DFT results

Q: What does HSE give for Ca1 Cd1 O4 Sn1 Zn1 (Pm) (remark: doubtful: the cell and its end members may not have kept one structure)?
A: The energy of mixing from CaSnZn2O4 and CaSnCd2O4 in the Pmm2 structure is -35.81 meV/atom.